{"compound": "5-layer stack of WSe2 in AbA BcB CaC AcA BaB stacking", "system": "stacking written from the bottom layer up, anion sites capitalized", "method": "r2SCAN+rVV10", "remark": "not checked against measurements", "E_CBM(0.53 Γ→K) − E_vac (top side) [eV]": -3.799, "layer-resolved CBM weight (layer 1, numbered bottom to top) [%]": 16, "layer-resolved CBM weight (layer 2, numbered bottom to top) [%]": 29, "layer-resolved CBM weight (layer 3, numbered bottom to top) [%]": 28, "layer-resolved CBM weight (layer 4, numbered bottom to top) [%]": 19, "layer-resolved CBM weight (layer 5, numbered bottom to top) [%]": 7}
{"compound": "5-layer stack of WS2 in AbA BcB AbA BaB CbC stacking", "system": "stacking written from the bottom layer up, anion sites capitalized", "method": "HSE06 on r2SCAN+rVV10 geometries", "remark": "not checked against measurements", "conduction band edge at K with respect to the vacuum level above the slab [eV]": -3.800, "layer-resolved CBM weight (layer 1, numbered bottom to top) [%]": 0.00, "layer-resolved CBM weight (layer 2, numbered bottom to top) [%]": 0.00, "layer-resolved CBM weight (layer 3, numbered bottom to top) [%]": 0.00, "layer-resolved CBM weight (layer 4, numbered bottom to top) [%]": 0.00, "layer-resolved CBM weight (layer 5, numbered bottom to top) [%]": 100}